First-principles data

formula, method, remark, result
Ir(001) on YPO4(100) (zircon structure), r2SCAN+rVV10 with HSE06 band edges, -, Ec − EF at the interface 4.38 eV
WC on top of GaAs(110), r2SCAN with HSE06 band edges, this method failed a lab check: a barrier's change between two contacts on one III–V crystal; this method failed a lab check: a barrier's change between two nitrides or other such compounds on Si or Ge, Ec − EF at the interface 0.564 eV; EF − Ev at the interface 0.662 eV
Im-3m Mo(110) on Fd-3m MgAl2O4(110), r2SCAN+rVV10 with HSE06 band edges, this method failed a lab check: a barrier's change between two metals on one substrate, Ec − EF at the interface 3.04 eV; EF − Ev at the interface 4.23 eV
"Pnma HfSi(110) on P63mc AlN(10-10), fit 2", r2SCAN+rVV10 with HSE06 band edges, this method failed a lab check: a barrier's change between two metals on one substrate, Ec − EF at the interface 2.65 eV; EF − Ev at the interface 2.99 eV
"Pmn21 WTe2(001) on P63mc AlN(11-20), fit 3", r2SCAN+rVV10 with HSE06 band edges, this method failed a lab check: a barrier's change between two metals on one substrate, Ec − EF at the interface 3.46 eV; EF − Ev at the interface 2.18 eV
Fm-3m Au(110) on I-42d CuAlTe2(110), r2SCAN+rVV10 with HSE06 band edges, this method failed a lab check: a barrier's change between two metals on one substrate, Ec − EF at the interface 1.49 eV; EF − Ev at the interface 0.624 eV
MoSi2N4 monolayer on a Ti2CCl2 electrode, r2SCAN+rVV10 with HSE06 band edges, "this method failed a lab check: a barrier's change between two contacts, against spectra", Ec − EF at the interface 1.36 eV; EF − Ev at the interface 1.02 eV
P42/mnm IrO2(110) on R-3c TeO3(12-32), r2SCAN+rVV10 with HSE06 band edges, this method failed a lab check: a barrier's change between two metals on one substrate, Ec − EF at the interface 0.743 eV; EF − Ev at the interface 2.40 eV
"P-3m1 SiTe2(10-10) on F-43m GaP(111)A, fit 3", r2SCAN+rVV10 with HSE06 band edges, this method failed a lab check: a barrier's change between two metals on one substrate, Ec − EF at the interface 0.663 eV; EF − Ev at the interface 1.55 eV
Gd3Si5 on top of CdTe(110), r2SCAN with HSE06 band edges, this method failed a lab check: a barrier's change between two contacts on one III–V crystal; this method failed a lab check: a barrier's change between two nitrides or other such compounds on Si or Ge; 4f levels left out, Ec − EF at the interface 0.00919 eV; EF − Ev at the interface 1.23 eV
Pnma Ni2Si(001) on F-43m GaSb(110), r2SCAN+rVV10 with HSE06 band edges, this method failed a lab check: a barrier's change between two metals on one substrate, Ec − EF at the interface 0.311 eV; EF − Ev at the interface 0.303 eV
Pm-3m LaSn3(110) on Fm-3m LiF(100), r2SCAN+rVV10 with HSE06 band edges, this method failed a lab check: a barrier's change between two metals on one substrate, Ec − EF at the interface 4.61 eV; EF − Ev at the interface 7.24 eV
Pm-3m ScPt(110) on Pnma SrSnO3(001), r2SCAN+rVV10 with HSE06 band edges, this method failed a lab check: a barrier's change between two metals on one substrate, Ec − EF at the interface 0.129 eV; EF − Ev at the interface 3.45 eV
"P-6m2 NbN(10-10) on Fm-3m Li2Se(111), fit 2", r2SCAN+rVV10 with HSE06 band edges, this method failed a lab check: a barrier's change between two metals on one substrate, Ec − EF at the interface 3.39 eV; EF − Ev at the interface 0.284 eV
C2/c Pd5B2(11-1) on Pm-3m BaSnO3(110), r2SCAN+rVV10 with HSE06 band edges, this method failed a lab check: a barrier's change between two metals on one substrate, Ec − EF at the interface -0.406 eV; EF − Ev at the interface 2.99 eV
Fd-3m HfMo2(110) on Fm-3m MgO(100), r2SCAN+rVV10 with HSE06 band edges, this method failed a lab check: a barrier's change between two metals on one substrate, Ec − EF at the interface 2.03 eV; EF − Ev at the interface 4.66 eV